Within LDA, galena (PbS) in Fm-3m, cubic (+3% uniaxial strain along [110], other dimensions held) is found to have an energy relative to the unstrained cell of 7.342 meV/atom and a uniaxial stress, positive in tension of 3.098 GPa.
2H-SnS2 in P-3m1 (+0.8% uniaxial strain along [11-20]) was studied in r²SCAN+D3(BJ), where its energy relative to the unstrained cell equals 0.532 meV/atom and its uniaxial stress, positive in tension equals 0.959 GPa.
zircon-type LuVO4 in I41/amd, tetragonal (-1% uniaxial strain along [110]) was studied in GGA-PBEsol, where its energy relative to the unstrained cell equals 0.304 meV/atom and its uniaxial stress, positive in tension equals -0.766 GPa.
Al4N3P in Pm (+1.5% biaxial strain in the (001) plane) was studied in r²SCAN, where its energy relative to the unstrained cell equals 5.283 meV/atom and its mean in-plane stress, positive in tension equals 4.460 GPa.
Within MACE-MPA-0 (machine-learned potential), La2PtCu in Amm2, orthorhombic (-1.2% biaxial strain in the (100) plane) is found to have an energy relative to the unstrained cell of 1.109 meV/atom and a mean in-plane stress, positive in tension of -0.587 GPa.
HfZrS2Te2 in Cm, monoclinic (+2% biaxial strain in the (100) plane, other dimensions held) was studied in r²SCAN+D3(BJ), where its energy relative to the unstrained cell equals 7.666 meV/atom and its mean in-plane stress, positive in tension equals 2.236 GPa.
NaRa2O6Br in Fm-3m, cubic (-1.5% biaxial strain in the (001) plane) was studied in GGA-PBEsol, where its energy relative to the unstrained cell equals 3.173 meV/atom and its mean in-plane stress, positive in tension equals -2.438 GPa.
Within rigid-ion Morse (force field), rutile SnO2 in P42/mnm, tetragonal (+3.6% biaxial strain in the (110) plane, other dimensions held) is found to have an energy relative to the unstrained cell of 48.20 meV/atom and a mean in-plane stress, positive in tension of 16.32 GPa.
Within GGA-PBEsol, CaTi2O4-type MgAl2O4 (+1.5% uniaxial strain along [100]) is found to have an energy relative to the unstrained cell of 2.666 meV/atom and a uniaxial stress, positive in tension of 6.544 GPa.
zinc-blende ZnTe (+2.4% uniaxial strain along [110]) was studied in SG4, where its energy relative to the unstrained cell equals 2.930 meV/atom and its uniaxial stress, positive in tension equals 1.450 GPa.
scheelite-type CaMoO4 (+3% biaxial strain in the (110) plane, other dimensions held) was studied in r²SCAN, where its energy relative to the unstrained cell equals 12.71 meV/atom and its mean in-plane stress, positive in tension equals 4.806 GPa.
Within N12, ordered CdS0.75Te0.25 in Cm, monoclinic (-1% uniaxial strain along [100]) is found to have an energy relative to the unstrained cell of 0.528 meV/atom and a uniaxial stress, positive in tension of -0.491 GPa.
Within PET-OMAD-S (machine-learned potential), Ga3AlAsSb3 in P3m1 (-3% uniaxial strain along [11-20]) is found to have an energy relative to the unstrained cell of 6.156 meV/atom and a uniaxial stress, positive in tension of -2.387 GPa.
Within GGA-PBEsol, ordered MgSe0.75Te0.25 in Cm, monoclinic (+0.5% uniaxial strain along [010]) is found to have an energy relative to the unstrained cell of 0.075 meV/atom and a uniaxial stress, positive in tension of 0.187 GPa.
SrLi2SiTe4 in I-42m, tetragonal (+2.4% biaxial strain in the (001) plane, other dimensions held) was studied in r²SCAN, where its energy relative to the unstrained cell equals 7.152 meV/atom and its mean in-plane stress, positive in tension equals 1.471 GPa.
Within GGA-PBEsol, SnGeSi6 in Pmm2 (+1.5% shear strain between [010] and [001]) is found to have an energy relative to the unstrained cell of 0.953 meV/atom and a shear stress of 0.930 GPa.